Simulation summary

Crystal & Case & Functional & Remark & Result \\
\hline
H₂* on C₆H₆-precovered Mo(110), 2.3 C₆H₆ nm⁻² & 1.75 nm² cell & rev-vdW-DF2 & - & total net Bader charge summed over the adsorbate atoms -0.22 e; work function shift upon adsorption -0.01 eV; maximum harmonic vibrational wavenumber of the adsorbate 2256 cm^-1 \\
CCHCH(C)O/Ru(0001) adsorption system & - & rev-vdW-DF2 & - & total net Bader charge summed over the adsorbate atoms -1.38 e; change in work function due to adsorption of one adsorbate per 1.02 nm² -0.44 eV; maximum harmonic vibrational wavenumber of the adsorbate 3065 cm^-1 \\
Hf(MeCp)2Me(OMe) adsorbed on TiN(111), with a full layer of NH in the places of the next N & coverage 0.68 per nm², intact & r2SCAN+rVV10 & an idealized termination & q_ads (Bader, net) -0.01 e; Δφ upon adsorption 0.25 eV \\
EtCpH adsorbed on α-cristobalite SiO2(101) with 4.9 single silanols per nm² & coverage 0.61 per nm², intact & r2SCAN+rVV10 & - & q_ads (Bader, net) 0.07 e; adsorbate-induced shift of the vacuum level -0.24 eV \\
acetic acid adsorbed on bare α-Al2O3(0001) & coverage 0.73 per nm², intact & r2SCAN+rVV10 & at best metastable, as a reacted form is lower in r2SCAN+rVV10 & q_ads (Bader, net) 0.01 e; adsorbate-induced shift of the vacuum level -0.76 eV \\
CH on I-precovered Ir(111) (5.8 I/nm²) & 1.03 nm² cell & rev-vdW-DF2 & - & total net Bader charge summed over the adsorbate atoms -0.31 e; work function shift upon adsorption 0.15 eV; maximum harmonic vibrational wavenumber of the adsorbate 2986 cm^-1 \\
dmap adsorbed on Al/Ni-terminated NiAl(110) & dmap: 1-dimethylamino-2-propoxide & rev-vdW-DF2 & - & total net Bader charge summed over the adsorbate atoms -0.96 e; change in work function due to adsorption of one adsorbate per 0.94 nm² -1.66 eV; maximum harmonic vibrational wavenumber of the adsorbate 3021 cm^-1 \\
CoCp(CO)2 adsorbed on Si(111), with one H on each top Si atom & coverage 0.87 per nm², intact & r2SCAN+rVV10 & - & q_ads (Bader, net) -0.01 e; adsorbate-induced shift of the vacuum level -0.41 eV \\
CH₃NC* on TiSi₂(131) (C54 phase, Si/Ti termination, cell with a < b < c) & - & rev-vdW-DF2 & - & total net Bader charge summed over the adsorbate atoms -1.25 e; change in work function due to adsorption of one adsorbate per 1.11 nm² -0.20 eV; maximum harmonic vibrational wavenumber of the adsorbate 3030 cm^-1 \\
c-CCCHCHCH on RhAl(110) with mixed Al/Rh termination & - & rev-vdW-DF2 & - & total net Bader charge summed over the adsorbate atoms -1.46 e; change in work function due to adsorption of one adsorbate per 1.01 nm² -0.23 eV; maximum harmonic vibrational wavenumber of the adsorbate 3135 cm^-1 \\
adsorbed H atom on the bare (111) surface of copper & coverage 1.14 per nm² & r2SCAN+rVV10 & - & q_ads (Bader, net) -0.30 e; Δφ upon adsorption -0.02 eV; absolute value of the Hirshfeld magnetic moment on the adsorbate 0.00 Bohr magnetons \\
AlMe2Cl adsorbed on fluorinated monoclinic HfO2(001), with 7.6 bridging F per nm² & coverage 0.95 per nm², intact & r2SCAN+rVV10 & one of several forms of this termination; the surface is metastable, as it has a lower form & q_ads (Bader, net) 0.14 e; adsorbate-induced shift of the vacuum level 0.34 eV \\
H₂S on clean Ta-terminated θ-TaN(0001) & coverage 1.12 per nm², intact & r2SCAN+rVV10 & the surface is metastable, as it has a lower form; at best metastable, as a reacted form is lower in r2SCAN+rVV10 & q_ads (Bader, net) -0.41 e; Δφ upon adsorption -0.79 eV \\
iPrOH adsorbed on bare Ti(0001) & coverage 0.84 per nm², intact & r2SCAN+rVV10 & the slab's magnetism is unchecked; the slab's magnetism is probably much exaggerated; at best metastable, as a reacted form is lower in r2SCAN+rVV10; some Bader basins are ill defined & q_ads (Bader, net) -0.14 e \\
Ni(CH3NC(CH3)NCH2)(Me-amd) adsorbed on Ni/Si-terminated NiSi(111) & Me-amd: N,N'-dimethylacetamidinate & rev-vdW-DF2 & - & total net Bader charge summed over the adsorbate atoms -2.03 e; change in work function due to adsorption of one adsorbate per 1.54 nm² -1.63 eV; maximum harmonic vibrational wavenumber of the adsorbate 3070 cm^-1 \\
atomic O adsorbed on hydroxylated rutile SnO2(110), with 4.7 terminal OH and 4.7 bridging OH per nm² & coverage 0.78 per nm² & r2SCAN+rVV10 & at best metastable, as a reacted form is lower in r2SCAN+rVV10; a bond of the surface opens & q_ads (Bader, net) -0.62 e; adsorbate-induced shift of the vacuum level 0.04 eV; absolute value of the Hirshfeld magnetic moment on the adsorbate 0.00 Bohr magnetons \\
clean GaAs(110) with adsorbed CH₄ & coverage 0.74 per nm², intact & r2SCAN+rVV10 & - & q_ads (Bader, net) -0.02 e; adsorbate-induced shift of the vacuum level -0.11 eV \\
Ta(NMe2)5 adsorbed on bare rutile TiO2(110) & coverage 0.87 per nm², intact & r2SCAN+rVV10 & the gap nearly closes, so it's sensitive to the cell and method & q_ads (Bader, net) 0.13 e; adsorbate-induced shift of the vacuum level -1.02 eV \\
H₂S adsorption complex on hydroxylated wz-ZnO(101̄0) (3.0 terminal OH/nm², 3.0 bridging OH/nm², 3.0 H₂O/nm²) & coverage 0.75 per nm², intact & r2SCAN+rVV10 & at best metastable, as a reacted form is lower in r2SCAN+rVV10 & q_ads (Bader, net) 0.01 e; adsorbate-induced shift of the vacuum level 0.16 eV \\
AlH(Me-amd) adsorbed on Al/Sc-terminated Al₃Sc(111) & Me-amd: N,N'-dimethylacetamidinate & rev-vdW-DF2 & - & total net Bader charge summed over the adsorbate atoms -0.10 e; change in work function due to adsorption of one adsorbate per 1.16 nm² -1.02 eV; maximum harmonic vibrational wavenumber of the adsorbate 3052 cm^-1 \\
Si-terminated HfSi(210) (lattice constants b < c < a) with adsorbed SiH₂ & - & rev-vdW-DF2 & - & total net Bader charge summed over the adsorbate atoms -0.42 e; change in work function due to adsorption of one adsorbate per 1.07 nm² 0.02 eV; maximum harmonic vibrational wavenumber of the adsorbate 2090 cm^-1 \\
CH3CH(CH2)NCHCHNCH(CH3)CH3 adsorbed on Ni-terminated δ-Ni2Si(100) (axes b < a < c) & - & rev-vdW-DF2 & - & total net Bader charge summed over the adsorbate atoms -0.82 e; change in work function due to adsorption of one adsorbate per 1.57 nm² -0.88 eV; maximum harmonic vibrational wavenumber of the adsorbate 3026 cm^-1 \\
CHCCHC/Co(0001) adsorption system & - & rev-vdW-DF2 & - & total net Bader charge summed over the adsorbate atoms -1.14 e; change in work function due to adsorption of one adsorbate per 0.85 nm² -0.52 eV; maximum harmonic vibrational wavenumber of the adsorbate 3028 cm^-1 \\
SiH₃(NiPr₂)/freestanding 1L-MoS₂ with V_S in the top S plane at a concentration of 1 per 16 sites of that plane & coverage 0.72 per nm², intact & r2SCAN+rVV10 & - & q_ads (Bader, net) 0.01 e; adsorbate-induced shift of the vacuum level -0.28 eV \\
cyclic CH(SiH)CHCHCHCH adsorbed on the Si-terminated (101̄1) surface of hexagonal MoSi₂ & - & rev-vdW-DF2 & - & total net Bader charge summed over the adsorbate atoms -1.17 e; change in work function due to adsorption of one adsorbate per 1.07 nm² -0.61 eV; maximum harmonic vibrational wavenumber of the adsorbate 3109 cm^-1 \\
CFC(O)O/Rh(211) adsorption system & - & rev-vdW-DF2 & - & total net Bader charge summed over the adsorbate atoms -0.85 e; change in work function due to adsorption of one adsorbate per 1.07 nm² 0.35 eV; maximum harmonic vibrational wavenumber of the adsorbate 1384 cm^-1 \\
N(CH₃)₂/W(110) adsorption system & - & rev-vdW-DF2 & - & total net Bader charge summed over the adsorbate atoms -0.52 e; change in work function due to adsorption of one adsorbate per 1.14 nm² -0.65 eV; maximum harmonic vibrational wavenumber of the adsorbate 2959 cm^-1 \\
NH₃ adsorbate on a clean amorphous InGaZnO₄ substrate & coverage 0.86 per nm², intact & r2SCAN+rVV10 & one small patch, and a learned potential made the glass & q_ads (Bader, net) 0.13 e; adsorbate-induced shift of the vacuum level -0.86 eV \\
pyridine adsorbed on bare bixbyite Y2O3(111) & coverage 0.52 per nm², intact & r2SCAN+rVV10 & - & q_ads (Bader, net) -0.02 e; adsorbate-induced shift of the vacuum level -0.40 eV \\
GeH₄ adsorbate on an unpassivated Si₀.₅Ge₀.₅(100) substrate, p(2×2) buckled-dimer reconstruction & coverage 0.82 per nm², intact & r2SCAN+rVV10 & one random arrangement of the alloy & q_ads (Bader, net) -0.02 e; adsorbate-induced shift of the vacuum level -0.43 eV \\
atomic N adsorbed on Si-terminated TiSi(210) (axes b < c < a) & - & rev-vdW-DF2 & - & total net Bader charge summed over the adsorbate atoms -1.70 e; change in work function due to adsorption of one adsorbate per 0.97 nm² 0.16 eV; maximum harmonic vibrational wavenumber of the adsorbate 545 cm^-1 \\
MgCp2 adsorbed on β-Si3N4(0001) with 6.0 OH and 6.0 NH per nm² & coverage 0.67 per nm², intact & r2SCAN+rVV10 & the surface is metastable, as it has a lower form & q_ads (Bader, net) 0.05 e; adsorbate-induced shift of the vacuum level 0.00 eV \\